First-principles data

| crystal | space group | case | method | remark | result |
|---|---|---|---|---|---|
| Al3PtRu4Ti2 | R3m, #160 | - | PBEsol | - | density of states within about 0.2 eV of the Fermi level 0.354 states/eV per atom; shear modulus (Hill average) 119.0 GPa; Young's modulus (Hill average) 304.2 GPa; elastic constant C11 390.8 GPa; elastic constant C12 147.0 GPa; elastic constant C13 149.7 GPa |
| Cu6Au5Mn(001) surface | Immm, #71 | 17.8 Å thick film | HSE06 | - | calculated band gap 0.00 eV |
| RhZrMg(001) surface | Pnma, #62 | 8.2 Å thick film | r2SCAN+rVV10 | - | density of states within about 0.2 eV of the Fermi level 0.736 states/eV per atom |
| Pd4PtLa | Cmmm, #65 | - | PBEsol | - | volume 18.0 Å³/atom |
| Ti2Nb3N5 | C2/m | (001) surface, 19.4 Å film | PBEsol | - | density of states within about 0.2 eV of the Fermi level 0.382 states/eV per atom |
| HgCu2SiS2Te2 | P1, #1 | - | HSE06 | - | lattice constant a 5.820 Å; lattice constant b 5.802 Å; lattice constant c 6.849 Å; density 5.952 g/cm³; mean distance to the nearest neighbour 2.352 Å; mean distance from Te to its 4 nearest neighbours 2.635 Å |
| TlLa2NaTe4 | P2/m, #10 | cobalt substitutional on thallium, site fraction 1/4 | vdW-DF-cx | - | net spin moment of the cell 2 μB; largest spin moment on one atom 1.770 μB |
| AuCaSb(11-20) surface | P63mc, #186 | 4.6 Å thick film | r2SCAN | doubtful | calculated band gap 0.92 eV |
| VPbAsO6(11-20) surface | P312, #149 | 5.0 Å thick film | SevenNet-0 (machine-learned potential) | - | surface energy 0.24 J/m2 |
| NbZr5C5 | C2/m, #12 | hafnium substitutional on zirconium (site 1 of 3), site fraction 1/15 | r2SCAN | - | lattice constant a 10.40 Å; lattice constant b 4.663 Å; lattice constant c 6.599 Å; mean distance from the doped site to its 4 nearest neighbours 2.308 Å; change in volume per atom -0.255 % |
| open-framework Si (Si24) | Cmcm, #63 | substitutional tellurium dopant (site 2 of 3), site fraction 1/36 | vdW-DF-cx | doubtful | net spin moment of the cell 0.136 μB; largest spin moment on one atom 0.038 μB |
| Mg4HfSnO8 | F-43m | - | HISS | - | calculated widest gap near the Fermi level 5.451 eV; calculated gap between filled and empty levels 5.451 eV |
| Sb6S3Se2Te4 | Cm, #8 | - | PET-OMAD-S+D3(BJ) (machine-learned potential) | - | volume 26.4 Å³/atom |
| D019 InNi3(0001) surface | - | 6.2 Å thick film | PBEsol | - | work function 4.80 eV |
| Al2Ni3PdHf2 | P-4m2, #115 | neutral aluminum-on-hafnium antisite, 32-atom host supercell, chemical potentials taken from the elemental phases | r2SCAN | - | formation energy 0.41 eV |
| H3OBr | R3m | sheet, 2 layers | r2SCAN+rVV10 | doubtful | electron affinity 2.70 eV |